Computed values

Crystal & Symmetry & System & Theory & Result \\
\hline
zirconium(IV) telluride & P6$_3$mc & - & DFT-LDA & density of states within about 0.2 eV of the Fermi energy 0.334 states/eV per atom \\
Mg$_4$Sn$_3$ & Immm & pressurized to 1.5 GPa & optB88-vdW & density of states within about 0.2 eV of the Fermi energy 0.392 states/eV per atom \\
Ru$_2$Pt$_7$ & P-31m & - & r²SCAN+rVV10 & density of states within about 0.2 eV of the Fermi energy 1.400 states/eV per atom \\
Mo$_4$W$_5$ & P-3m1 & - & r2SCAN meta-GGA & density of states within about 0.2 eV of the Fermi energy 0.481 states/eV per atom; modulus of rigidity (Hill average) 146.0 GPa; VRH-averaged elastic modulus E 376.8 GPa; C$_{11}$ 485.9 GPa; C$_{12}$ 196.1 GPa; C$_{13}$ 210.9 GPa \\
MAX-phase Ti$_2$GaC & - & biaxially strained by -1.5% in the (11-20) plane & DFT (PBEsol) & density of states within about 0.2 eV of the Fermi energy 0.335 states/eV per atom; energy difference ΔE with respect to the unstrained lattice 7.751 meV per atom; average in-plane stress (σ$_{xx}$ + σ$_{yy}$)/2 (tensile > 0) -5.468 GPa \\
Pb$_2$CdSSe$_2$ & I4mm & biaxially strained by -0.8% in the (001) plane & DFT-LDA & density of states within about 0.2 eV of the Fermi energy 0.074 states/eV per atom \\
TaRuCo2 & I4/mmm & -0.8% biaxial strain in the (001) plane & DFT (PBEsol) & density of states within about 0.2 eV of the Fermi energy 0.830 states/eV per atom; ⟨v$_F$⟩ 3.019 10⁵ m/s; energy difference ΔE with respect to the unstrained lattice 2.503 meV per atom; average in-plane stress (σ$_{xx}$ + σ$_{yy}$)/2 (tensile > 0) -3.985 GPa \\
Mg$_4$PtRh & Cmmm & - & vdW-DF3-opt2 & density of states within about 0.2 eV of the Fermi energy 0.335 states/eV per atom \\